formula; space group; system; theory; remark; minimum optical phonon frequency ω_min at the Γ point (imaginary modes negative) [cm-1]
rhombohedral BaBiO3; -; (11-20) plane strained biaxially by +1.5%; DFT-r2SCAN; doubtful: the cells may differ in a second way, such as a distortion that only some of them made, so their differences needn't come from the stated change; 53.70
Sc2PN; P4/mmm; at 3 gigapascals; optB88-vdW; -; -145.3
Cd2Ge2AsP2Sb; C2; on the lattice of Cd2Sn2AsP2Sb; DFT-r2SCAN; -; 54.13
SiS2; Pna21; (001) plane strained biaxially by -0.75%; DFT-r2SCAN; -; 95.88